First-principles data

| crystal | space group | case | functional | result |
|---|---|---|---|---|
| Zr3TiBi2 | Immm | (001) surface, ending in Zr over Bi | r²SCAN | local magnetic moment of the topmost Ti atoms 1.04 μB |
| (101)-oriented MnU2N3 surface | Immm | U termination above N | r²SCAN | local magnetic moment of the topmost U atoms 1.75 μB; local magnetic moment of the topmost Mn atoms 2.48 μB |